Calculated properties

formula; system; theory; net spin magnetic moment per cell [Bohr magnetons]; maximum local spin moment [Bohr magnetons]
LiNbO3-type MnSnO3; Sn-site Bi (Bi_Sn), 1 of 8 replaced; PW91; 0.984; 4.300